When triclinic MnNi₆Ir₂ (space group P1̄) is calculated with r2SCAN, the calculated energy band gap is 0.00 eV.

When tetragonal CrRh₂Zn (space group P4/mmm) is calculated with r2SCAN, the Re ε_r at 633 nm wavelength is -2.7 and the dielectric loss factor ε″ at 633 nm wavelength is 34.

We ran r2SCAN+rVV10 on monoclinic RbNa₄I₅ (space group C2/m) and found that its principal EFG component V_zz at the Rb site is 1.75 ×10²¹ V/m², its electric field gradient asymmetry η at the rubidium nucleus is 0.50, its absolute value of the nuclear quadrupole coupling constant of rubidium is 5.64 MHz and its highest ν_NQR(Rb) is 2.93 MHz.

When MgTi2Pd4Zn (space group R-3m) is calculated with r2SCAN, the imaginary part of the interband dielectric function at 3 eV is 11 and the imaginary part of the interband dielectric function at 5 eV is 6.7.

We ran r2SCAN+rVV10 on Ag4TeCl2 (space group Cc) and found that its average volume per atom is 23.2 Å3/atom.

We ran r2SCAN+rVV10 on monoclinic K₂Ag₃Br₈ (space group C2/m) and found that its principal EFG component V_zz at the K site is 1.15 ×10²¹ V/m², its electric field gradient asymmetry η at the potassium nucleus is 0.61, its absolute value of the nuclear quadrupole coupling constant of potassium is 1.67 MHz and its highest ν_NQR(K) is 0.886 MHz.

We ran r2SCAN on PmPuO4 (space group R-3m) and found that its electron effective mass m* is 5.50 m_0.

When rhombohedral K₃CeY₃Se₈ (space group R3̄m) is calculated with r2SCAN+rVV10, the Ce–Se nearest-neighbor distance is 2.86 Å, the Y–Se nearest-neighbor distance is 2.87 Å and the K–Se nearest-neighbor distance is 3.28 Å.